LDA gives a (0001) slab of SnPb3 (about 11 Å thick, with Ge for the outermost Pb) an electronic density of states near the Fermi level (within about 0.2 eV) of 0.520 states/eV per atom.

PBEsol gives the (001) surface of B20 MnSi [P213] (9.0 Å film) an electronic density of states near the Fermi level (within about 0.2 eV) of 0.582 states/eV per atom, a spin polarization near the Fermi level of -35.40 % and a maximum spin magnetic moment on a single atom of 2.770 μ_B.

PBEsol predicts that the (010) surface of Ni3Te2 [P21/m] (5.6 Å film) has an electronic density of states near the Fermi level (within about 0.2 eV) of 0.863 states/eV per atom.

PBE predicts that orthorhombic CuCoSi2 [Pmn21, orthorhombic] has an electronic density of states near the Fermi level (within about 0.2 eV) of 0.390 states/eV per atom.

PBEsol predicts that ThCd3 [P63/mmc] has an electronic density of states near the Fermi level (within about 0.2 eV) of 0.524 states/eV per atom, a G_VRH of 19.63 GPa, a Hill Young's modulus EH of 54.34 GPa, an elastic constant C11 of 97.57 GPa, an elastic constant C12 of 77.16 GPa and an elastic constant C13 of 56.50 GPa.

PBEsol gives the (11-20) facet of hexagonal chromium nitride (CrN) [P-6m2, hexagonal] (4.0 Å film) (remark: doubtful) an electronic density of states near the Fermi level (within about 0.2 eV) of 0.935 states/eV per atom.

PBEsol predicts that a (110) slab of CdAu2Ca (about 7 Å thick, with In for the outermost Ca) (remark: doubtful) has an electronic density of states near the Fermi level (within about 0.2 eV) of 0.300 states/eV per atom.

revPBE gives CsCl-type TiRu(110) (6.5 Å film) an electronic density of states near the Fermi level (within about 0.2 eV) of 0.744 states/eV per atom.

r2SCAN predicts that tetragonal Ni2HfSi2 [I4/mmm, tetragonal] has an electronic density of states near the Fermi level (within about 0.2 eV) of 0.488 states/eV per atom.

PBE gives Heusler Co2VSi (remark: doubtful) an electronic density of states near the Fermi level (within about 0.2 eV) of 0.926 states/eV per atom and a spin polarization near the Fermi level of 47.15 %.

PBEsol predicts that orthorhombic NiCoGeSi [Pmm2, orthorhombic] has an electronic density of states near the Fermi level (within about 0.2 eV) of 0.515 states/eV per atom and a Fermi-surface average of vF of 3.182 10⁵ m/s.

LDA predicts that rhombohedral NiTiSi4(11-20) [R-3m, rhombohedral] (3.6 Å film) has an electronic density of states near the Fermi level (within about 0.2 eV) of 0.494 states/eV per atom.